Calculated properties

At the PBEsol level, Si: silicon with 2 B added and 3 Si removed, structure 28ece3 shows an energy from the start of 0.29 eV.